| crystal | space group | system | functional | remark | result |
|---|---|---|---|---|---|
| MgGa2S2Te2 | C2 | - | r2SCAN | - | total (electronic + ionic) dielectric constant 9.4 |
| TaZnLaCaO6 | Cm | - | SevenNet-0+D3(BJ) (machine-learned potential) | - | min. optical phonon freq. at Γ (imag. as negative) 56.29 1/cm |
| Cd5S3Se2 | I-4m2 | - | LDA | - | computed min. direct gap 0.825 eV |
| Zn2Pb2S3Te | R3m | lattice parameters set to Cd2Zn2S3Te values | SevenNet-l3i5 (machine-learned potential) | without LO-TO splitting | highest Γ-point phonon frequency 350 1/cm |